Calculated properties

ωB97M-V//ωB97X-D3(BJ) run on gas-phase dissociative ionization e⁻ + MnCp(CO)2(NH3) → MnCp(CO)2⁺ + NH3 + 2 e⁻ (remark: not checked against measurements; a ground state's spin is unsure) finished: thermochemical threshold energy at 0 K = 7.54 eV
hybrid DFT (HSE06) run on a-In–Ga–Zn–O with cation ratio In:Ga:Zn = 2:3:1, O vacancy holding one H (charge 0; as H on metal; the missing O was bonded to 1 In, 2 Ga and 1 Zn; nearest metals Ga at 1.8 Å, Ga at 2.2 Å, In at 2.4 Å, Zn at 2.9 Å and Ga at 3.6 Å) (remark: not checked against measurements; a learned potential made the glass; a separate and much higher structure than the next lower charge's; it may ionize in a larger cell) finished: energy relative to the mean of the two neighbouring charge states (positive if this form is never stable) = 3.29 eV
r²SCAN+rVV10 run on Ti_2/SiO2(101) (α-cristobalite, 2.4 OSiMe3 nm⁻², 2.4 OH nm⁻²), prior to any reaction with the substrate (remark: this method missed its lab check; may include a change of the surface itself; an atom lies within the surface; rests on an intact structure that is metastable against reacting with the surface; the flat form may be barely stable, or a saddle) finished: energy of the heaped or upright form less the flat-lying form = 0.92 eV
r²SCAN+rVV10 run on initially bare β-Si3N4(10-10), after replacing 1.5 N per nm² by 3 Br each, 1.32 nm² cell (remark: a rebuilt layer, which a real surface needn't reach) finished: number of broken back bonds in the cell = 6
LAK on r²SCAN geometries run on amorphous Ga-Zn-O with Ga:Zn = 5:1, H atom (no metal; nearest O at 2.31 and 2.46 Å) with the most spin in its sphere at an O vacancy with two H 3.8 and 4.0 Å away (charge +1; as unbonded H and H on metal; the missing O was bonded to 3 Ga; the metals nearest to the vacant site are Ga at 1.7 Å, Ga at 2.1 Å, Ga at 2.5 Å, Ga at 3.0 Å and Ga at 3.4 Å) (remark: a learned potential made the glass; this form is never the stable one in HSE06) finished: isotropic ¹H hyperfine coupling = 1280 MHz, principal ¹H hyperfine value (smallest in size) = 1275 MHz, principal ¹H hyperfine value (middle in size) = 1281 MHz, principal ¹H hyperfine value (largest in size) = 1284 MHz
PBEsol on r²SCAN+rVV10 geometries run on perovskite BaZrO3 with 1 Mg for Ba in 8 formula units, stress-free, space group Amm2, pseudocubic axes a ≤ b ≤ c (remark: not checked against measurements) finished: mean Born effective charge of Zr along a = 6.07 e, mean Born effective charge of Zr along b = 5.89 e, mean Born effective charge of Zr along c = 5.89 e, mean Born effective charge of O along a = -2.89 e, mean Born effective charge of O along b = -2.85 e, mean Born effective charge of O along c = -2.85 e
r²SCAN+rVV10 on r²SCAN geometries run on an extra Rh atom in amorphous Ta2O5, charge 0, mean over cells' lowest sites (remark: not checked against measurements; a learned potential made the glass) finished: solution energy (against bulk Rh) = 2.21 eV, solution energy (against a free Rh atom) = -3.57 eV
LAK on r²SCAN geometries run on amorphous In-Zn-O with In:Zn = 1:3, Zn atom (bonded to 4 O; 3.73 Å from the defect) at an O vacancy holding one H (charge -1; as H on metal; the missing O was bonded to 1 In and 3 Zn; nearest metals Zn at 1.9 Å, Zn at 2.1 Å, Zn at 2.1 Å, In at 2.2 Å and Zn at 3.1 Å) (remark: such values missed their lab check; a learned potential made the glass; it may ionize in a larger cell; metals trap two of the electrons, and in HSE06 such forms are almost never as stable as charge +1) finished: quadrupole coupling C_Q of ⁶⁷Zn = 19.0 MHz
RPBE on rescaled r²SCAN geometries run on W (Im-3m, No. 229), self-supporting film (orientation (110), thickness 1.12 nm), thickness: 5 atomic layers, top-side adsorbate: ordered H at 7 atoms/nm², temperature: 300 K, transport direction: [1-1-1] (remark: not checked against measurements) finished: ballistic conductance per width (Fermi level shifted by -0.2 eV) = 13.1 G₀/nm, ballistic conductance per width (Fermi level shifted by -0.1 eV) = 14.3 G₀/nm, ballistic conductance per width (Fermi level shifted by +0.1 eV) = 15.8 G₀/nm, ballistic conductance per width (Fermi level shifted by +0.2 eV) = 16.4 G₀/nm
G0W0 from r²SCAN + r²SCAN relaxation energies run on Si2CN4 (Aea2, No. 41), substitutional Pb impurity at the C site (Pb_C) (remark: spin-orbit coupling matters here, and is left out; a charge may not be stable; an unsure finite-size correction; the carriers may be the host's own; the host's gap may be too narrow; not converged with the cell's size; not checked against measurements) finished: transition level above valence band (-2/-3) = 6.36 eV
ωB97X-D3(BJ) run on gas-phase protolysis Ti(CH3)2Cp2 + HI → Ti(CH3)Cp2I + CH4 finished: transition-state entropy at 298 K and 1 bar (relative to the separated reactants, singlet path, step 2 of 2) = -139.7 J/(mol K), zero-point contribution to the transition-state enthalpy (relative to the separated reactants, singlet path, step 2 of 2) = 19.9 kJ/mol
harmonic transition-state theory on rev-vdW-DF2 run on surface step Pt(CH3)2(CO)2* + H* → Pt(CH3)(CO)2* + CH4* on the (111) face of platinum (remark: this method missed its lab check on barriers) finished: log10 of the forward rate constant in s⁻¹ (200 °C, per site at unit coverages) = 4.7, log10 of the forward rate constant in s⁻¹ (300 °C, per site at unit coverages) = 6.3, log10 of the forward rate constant in s⁻¹ (400 °C, per site at unit coverages) = 7.4
rev-vdW-DF2 run on Mo on W's site in free-standing monolayer WSe2 (2H) under 2% biaxial compression (remark: a lower bound, as the guest's own compounds aren't counted; not checked against measurements) finished: formation energy when neutral (W-rich, with Mo from bcc Mo) = -0.38 eV, formation energy when neutral (Se-rich, with Mo from bcc Mo) = -1.83 eV
PBEsol at r²SCAN's lattice run on rock-salt MgO, B-Sc pair (B_Mg–Sc_Mg), charge -1, Cs symmetry, local vibrational mode: the only one, mainly a stretch of O-B (remark: its lab check passed, but had no case like this) finished: harmonic wavenumber = 1062 cm-1
r²SCAN molecular dynamics run on hydroxylated monoclinic HfO2(001), with 7.6 bridging OH per nm², then modified (OH replaced by F: 0.9 per nm²), recoil ejection of Hf from the surface, Hf launched straight out along the surface normal, E_recoil = 17.22 eV, 5×Hf-O + 1×Hf-F bonds, 1.75 Å under the highest atom, A = 1.06 nm², T = 0 K, one run (remark: may be off, as the trajectory didn't conserve energy well) finished: gain in potential energy (at 13.3 fs) = 2.24 eV, gain in potential energy (at 25.3 fs) = 4.21 eV, gain in potential energy (at 40.3 fs) = 6.26 eV, gain in potential energy (at 58.3 fs) = 8.07 eV, gain in potential energy (at 77.8 fs) = 9.38 eV, gain in potential energy (at 103.3 fs) = 10.45 eV
PBEsol on HSE06 geometries run on zinc-blende SiC, substitutional Cu impurity at the Si site (Cu_Si), 3C polytype, charge +1, spin 1, about C3v symmetry, nucleus: Si with 4 C at 1.88 to 1.89 Å, 3.06 Å from the atom with the most spin, mean of 3 alike (remark: the isotropic part lacks core polarization) finished: isotropic ²⁹Si hyperfine coupling a = 5.67 MHz, axial ²⁹Si hyperfine coupling b (A∥ = a + 2b) = 0.11 MHz